crystal	symmetry	theory	result
CaLa5Y4	P4/mmm	r2SCAN	shortest La–Y distance 3.66 Å; distance between nearest calcium atoms 3.77 Å
LaPd4Ge	Cmmm, orthorhombic	r2SCAN	shortest Pd–Ge distance 2.59 Å; shortest La–Pd distance 2.95 Å
Pd3Au2Sn8	Cmmm, orthorhombic	r2SCAN	shortest Pd–Sn distance 2.84 Å; shortest Au–Sn distance 2.88 Å
WAl3	C2/m, monoclinic	r2SCAN	shortest W–Al distance 2.57 Å; distance between nearest aluminum atoms 2.65 Å
Nd5V2O12	P-1, triclinic	r²SCAN+U	shortest V–O distance 1.76 Å; shortest Nd–O distance 2.37 Å
Ba2OTe	Cmcm, orthorhombic	r²SCAN+rVV10	shortest Ba–O distance 2.56 Å; shortest Ba–Te distance 3.55 Å
Ca3IrIn3Sn2	P-62m, hexagonal	r2SCAN	shortest Ir–In distance 2.86 Å; shortest In–Sn distance 2.99 Å; shortest Ca–Ir distance 3.03 Å
SrPd2S3	P41212	r2SCAN	shortest Pd–S distance 2.27 Å; shortest Sr–S distance 3.03 Å
Ca4GeP4	P4_2/nmc, tetragonal	r2SCAN	shortest Ge–P distance 2.34 Å; shortest Ca–P distance 2.91 Å
K2BaThS4	P2/m, monoclinic	r²SCAN+rVV10	shortest Th–S distance 2.76 Å; shortest Ba–S distance 3.09 Å; shortest K–S distance 3.15 Å
MgV2O2F6	P1, triclinic	r²SCAN+U	shortest V–O distance 1.64 Å; shortest Mg–F distance 1.89 Å; shortest V–F distance 1.89 Å
Hf3PdPt2In2Al	Amm2, orthorhombic	r2SCAN	shortest Pd–Al distance 2.50 Å; shortest Pt–Al distance 2.64 Å; shortest Pd–In distance 2.70 Å; shortest Hf–Pt distance 2.76 Å
Hf2RhGa2	P4/mbm, tetragonal	r2SCAN	distance between nearest gallium atoms 2.48 Å; shortest Rh–Ga distance 2.55 Å; shortest Hf–Ga distance 2.69 Å
Na4CdH6	Cc	r2SCAN	shortest Cd–H distance 1.79 Å; shortest Na–H distance 2.21 Å
Mn7Sn(PO4)12	P1, triclinic	r²SCAN+U	shortest P–O distance 1.52 Å; shortest Mn–O distance 1.84 Å; shortest Sn–O distance 2.01 Å
RbCdP	P6_3/mmc, hexagonal	r²SCAN+rVV10	shortest Cd–P distance 2.54 Å; shortest Rb–Cd distance 3.66 Å
Cs5Ce2Cl12	C2/m, monoclinic	r²SCAN+U	shortest Ce–Cl distance 2.75 Å; shortest Cs–Cl distance 3.35 Å
BiAuO2	P6_3/mmc, hexagonal	r2SCAN	shortest Au–O distance 2.01 Å; shortest Bi–O distance 2.39 Å
Pt4AuSe8	F-43m	r2SCAN	shortest Pt–Se distance 2.51 Å; shortest Au–Se distance 2.56 Å
UCoSi2	Cmcm, orthorhombic	r2SCAN	shortest Co–Si distance 2.23 Å; shortest U–Si distance 3.00 Å
LaAgTa2O7	I-4m2, tetragonal	r2SCAN	shortest Ta–O distance 1.79 Å; shortest Ag–O distance 2.35 Å; shortest La–O distance 2.67 Å
Sc4GeSiC	Cmcm, orthorhombic	r2SCAN	shortest Sc–C distance 2.16 Å; shortest Sc–Ge distance 2.78 Å; shortest Sc–Si distance 2.79 Å
pyrite-type CuS2	-	r²SCAN+rVV10	distance between nearest sulfur atoms 2.02 Å; shortest Cu–S distance 2.44 Å
NiPd3Sb8	R-3, rhombohedral	r2SCAN	shortest Ni–Sb distance 2.60 Å; shortest Pd–Sb distance 2.67 Å